First-principles data

| formula | system | theory | remark | result |
|---|---|---|---|---|
| the aqueous cleavage of the Ti-O bond of Ti(OH)3-OTi(OH)3 (a cluster model of TiO2) by two HF | 3 further explicit waters, etchant at 1 mol/L, its parts already together, a path on which the metal first binds the new group | PBE0-D3(BJ)/SMD//B3LYP-D4 | this method missed its lab check; the metal has fewer neighbors than in many solids, so may react far more easily than its film; the metal may hold too few waters; ωB97M-V's barriers on metals are below measured ones; forms with a further bridge, which can be much lower, were left out | overall free-energy barrier ΔG‡ (25 °C, largest climb from the reactants or any earlier minimum) 46.7 kJ mol⁻¹; log₁₀(k_TST/s⁻¹) per bond (25 °C, [preassociated etchant] = 1 M) 4.6 |
| bare θ-TaN(0001), ending in Ta | surface Ta atom (bonded to 3 N, and to N and Si of the adsorbate; 0.1 Å above the adsorbate-free surface's top heavy atom) beside reacted SiMe2(NMe2)2 (split into C4H12NSi (on Ta) and C2H6N (on Ta)), areal coverage of 1.12 per square nanometer | r²SCAN ΔSCF on r²SCAN+rVV10 geometries | its lab check passed, but had no case like this; the surface is metastable, as it has a lower form; other products may be lower | ΔBE(Ta 4f7/2) vs. the substrate peak -0.71 eV; Ta 4f7/2 initial-state shift vs. the substrate line -0.31 eV; Ta 4f7/2 final-state shift vs. the substrate line -0.40 eV |
| Sn_5 on Ru(0001) with 1 ML of H in fcc hollows | most stable configuration found, no reaction with the surface | GGA-PBEsol | the same calculation in r2SCAN+rVV10 missed its lab check; the program warned about an electronic state | average energy per atom needed to remove all atoms of the cluster from the surface to vacuum as free atoms 3.82 eV |
| gas-phase reaction WO2(OH)Cl + H2O → WO2(OH)2 + HCl | - | ωB97X-D3(BJ) | - | ΔS‡ (298 K, 1 bar, singlet path, vs. separated reactants) -154.5 J/(mol K); ΔZPVE from the separated reactants to the singlet TS -4.6 kJ mol⁻¹ |